Computed values

K3MoO3F3 (R3), sulfur at the oxygen position, substitution level 1/12 by HSE06 hybrid DFT → theoretical largest eigenvalue gap in the neighborhood of the Fermi level 3.848 eV, theoretical HOMO-LUMO gap 3.848 eV
Ca2Ta2O7 (Fd-3m) by HSE06 hybrid DFT → theoretical largest eigenvalue gap in the neighborhood of the Fermi level 3.844 eV, theoretical HOMO-LUMO gap 3.844 eV
Cu2GeO3 (Cc) by TASK → theoretical largest eigenvalue gap in the neighborhood of the Fermi level 0.671 eV, theoretical HOMO-LUMO gap 0.671 eV
zinc-blende aluminum arsenide (F-43m), lead at the aluminum position, substitution level 1/27 by DD-RSH-CAM (remark: doubtful: the k-mesh, or the interpolation on it, may be too coarse) → theoretical largest eigenvalue gap in the neighborhood of the Fermi level 0.887 eV, total spin moment per cell 1 μB, maximum site-projected spin moment 0.145 μB [expt.: undoped AlAs (F-43m): band gap = 2.16 eV (298 K)]
Y2V2O7 (C2/m), S substituting for O (site 3 of 3), 1 in 21 by r2SCAN0 (remark: doubtful) → theoretical largest eigenvalue gap in the neighborhood of the Fermi level 2.338 eV
delafossite CuAlO2 (R-3m) by vdW-DF3-opt2 → theoretical largest eigenvalue gap in the neighborhood of the Fermi level 1.988 eV, theoretical HOMO-LUMO gap 1.988 eV
CuFeI4 (C2) by DD-PBE0 → theoretical largest eigenvalue gap in the neighborhood of the Fermi level 1.294 eV, theoretical HOMO-LUMO gap 1.294 eV, maximum site-projected spin moment 3.612 μB
α-cadmium diphosphide, aluminum at the phosphorus position (site 2 of 2), substitution level 1/16 by HSE06 hybrid DFT → theoretical largest eigenvalue gap in the neighborhood of the Fermi level 0.994 eV, theoretical HOMO-LUMO gap 0.994 eV [expt.: undoped CdP2 (phase not stated): band gap = 2.02 eV]